MnReIr10 (C2/m)
functional: revTPSS
remark: doubtful: it includes the strain energy of another functional's geometry
mixing energy relative to MnIr5 and ReIr5 in the Cmmm structure: -5.071 meV per atom